First-principles data

Compound  System  Method  Remark  Result
amorphous Ta3N5  reaction Ta-N + NH3 → Ta-NH2 + H-N of one molecule with one Ta-N bond, at one 2.04 Å bond picked as typical, with the attacked Ta bonded to 6 N, and the leaving N to 4 Ta at angles of 99°, 112° and 127° to the bond  PBE0-D3(BJ) on r2SCAN+rVV10 geometries  the same calculation in r2SCAN+rVV10 missed its lab check on reaction energies; a learned potential made the glass; other bonds change too; the search is unsure in glasses with a metal; the attacked bond doesn't fully break  reaction energy (from the free gas and the empty glass, negative if favourable) 1.06 eV
H-covered AlN(0001)-2×2 with N adatoms  reaction CH3(g) + H* → CH4(g) (abstraction by a radical) at a surface N adatom, 1.00 nm² cell  r2SCAN+rVV10  not checked against measurements  reaction energy (from the separated reactants to the separated products) 0.41 eV; reaction energy (from the separated reactants to the adsorbed products, before desorption) 0.33 eV; desorption energy of the gaseous product 0.09 eV
the reaction acac* → CH3C(O)CHC(CH2)O* + H* on Ir(100)  acac: acetylacetonate  optB88-vdW//rev-vdW-DF2  not checked against measurements  reaction energy (each species adsorbed separately) -0.48 eV
SiFI* dissociation to SiI* and F* on C54-phase TiSi2(131) with mixed Si/Ti termination (indexed with a < b < c)  -  r2SCAN+rVV10//rev-vdW-DF2  not checked against measurements  reaction energy (each species adsorbed separately) -0.51 eV
ZrF4* + AlH3* → AlH3F* + ZrF3* on the Al-terminated (110) surface of D0₂₃ ZrAl3  -  optB88-vdW//rev-vdW-DF2  this method puts whole depositions too far uphill  reaction energy (each species adsorbed separately) 0.96 eV
the reaction Co(EtCp)2* → Co(cyclo[C(CHCH3)CHCHCHCH])(EtCp)* + H* on Co(0001)  -  r2SCAN+rVV10//rev-vdW-DF2  this method puts whole depositions too far uphill; its magnetic state may differ from rev-vdW-DF2's; an adsorbate's ring lies on the surface, and has nearly left its metal  reaction energy (each species adsorbed separately) -0.85 eV
decomposition of surface-bound BHF2 to surface-bound BHF and fluorine adatom on Rh(100)  -  RPBE//rev-vdW-DF2  not checked against measurements  reaction energy (each species adsorbed separately) 0.98 eV
Cu(P(CH3)3)* ⟶ Cu* + P(CH3)3* over the mixed Al/Cu termination of θ-phase CuAl2(101)  -  optB88-vdW//rev-vdW-DF2  this method puts whole depositions too far uphill  reaction energy (each species adsorbed separately) 0.30 eV
CH3OH* → CH2OH* + H* on Ru(0001) precovered with 1.3 dmpd nm⁻²  1.59 nm² cell, dmpd: 2,4-dimethylpentadienyl  optB88-vdW//rev-vdW-DF2  not checked against measurements  reaction energy (each species adsorbed separately) -0.19 eV
amorphous In2O3  reaction In-O + HCl → In-Cl + H-O of one molecule with one In-O bond, at one 2.33 Å bond picked for a low transition state, with the attacked In bonded to 6 O, and the leaving O to 4 In at angles of 105°, 120° and 134° to the bond  PBE0-D3(BJ) on r2SCAN+rVV10 geometries  the same calculation in r2SCAN+rVV10 missed its lab check on reaction energies; a learned potential made the glass; other bonds change too; the search is unsure in glasses with a metal; the molecule falls apart with no barrier; includes a lasting rearrangement of the glass  reaction energy (from the free gas and the empty glass, negative if favourable) -0.32 eV
bare monoclinic WO3(001)  reaction N2H4 → NHNH2* + H* (dissociative adsorption), 1.08 nm² cell  r2SCAN+rVV10  not checked against measurements; a structure isn't fully relaxed; charge probably enters the slab's conduction band, so it's sensitive to the k-mesh and method; its electronic state is in doubt  reaction energy (from the separated reactants to the product, at the best site found) -1.03 eV
vitreous GeSe2  reaction Ge-Se + HBr → Ge-Br + H-Se of one molecule with one Ge-Se bond, 3 typical bonds, averaged  PBE0-D3(BJ) on r2SCAN+rVV10 geometries  the same calculation in r2SCAN+rVV10 missed its lab check on reaction energies; a learned potential made the glass; at some sites the attacked bond doesn't fully break  reaction energy (from the free gas and the empty glass, negative if favourable) 0.25 eV
fluorinated (0001)-oriented alpha-phase Al2O3, fluorine areal density 15.3×10¹⁴ cm⁻²  ligand transfer F* + TiCl4 → Cl* + TiFCl3, which hands Cl to a top Al atom (originally bonded to 3 O and 3 F; already with 1 Cl in place of as many F), cell area 1.37 nm²  r2SCAN+rVV10  not checked against measurements; a surface atom is also pulled from its site  reaction energy (from the separated reactants to the adsorbed products, before desorption) 1.62 eV
NH(ads) + O(ads) → OH(ads) + N(ads) on Hf/N-terminated HfN(100)  -  RPBE//rev-vdW-DF2  not checked against measurements  reaction energy (each species adsorbed separately) 1.07 eV
Al(CH3CH(CH2)CH3)2(EtCp)_ads → Al(CH3CH(CH2)CH3)(EtCp)_ads + CH3CH(CH2)CH3_ads on the Al-terminated Ni2Al3 (10-11) surface  -  r2SCAN+rVV10//rev-vdW-DF2  this method puts whole depositions too far uphill; an adsorbate's ring lies on the surface, and has nearly left its metal  reaction energy (each species adsorbed separately) -0.35 eV
the reaction NH2* + O* → NH* + OH* on Si/Ti-terminated Ti5Si3(0001)  -  rev-vdW-DF2  not checked against measurements; the program warned about an electronic state; an adsorbed atom has sunk below the surface  reaction energy (each species adsorbed separately) 0.66 eV